crystal; system; method; remark; E_b(H) referenced to H interstitial 4.6 Å inside a-Al2O3, bound > 0, E_F = E_V of a-HfO2 [eV]; E_bind (> 0 if bound) relative to interstitial H 4.6 Å into amorphous Al2O3, E_F at mid-gap (a-HfO2) [eV]
an O vacancy with added H near the interface of amorphous HfO2 on amorphous Al2O3; 5.0 Å into the amorphous Al2O3 from interface 1; HSE06; "one site in one model; the defect moves or rebonds away from this site; an unsure charge correction; a lower structure may be missing; the passivant doesn't stay bonded at the defect; includes a wider rearrangement of the stack; its depth differs with its charge; not checked against measurements"; 0.16; 0.16